Simulation summary

| Compound | Space group | Case | Method | Nearest-neighbour Ge–Se distance, charge state +2 [Å] | off-center displacement of Ge (charge state +2) [Å] | Nearest-neighbour Ge–Se distance, charge state +1 [Å] | off-center displacement of Ge (charge state +1) [Å] | Nearest-neighbour Ge–Se distance, charge state 0 [Å] | off-center displacement of Ge (charge state 0) [Å] |
|---|---|---|---|---|---|---|---|---|---|
| zincblende ZnSe | F-43m | substitutional Ge on the Zn site | DD-RSH-CAM | 2.38 | 0.00 | 2.50 | 0.06 | 2.59 | 0.26 |